According to optPBE-vdW, RuPt2Cd intermetallic in P4/mmm has an E_form of -0.07 eV per atom.

At the DFT (r2SCAN) level, Cu3Au2Sn intermetallic in C2/m ((010) biaxial strain, ε = -1%) shows a DOS within ~0.2 eV of E_F of 0.291 states/eV per atom.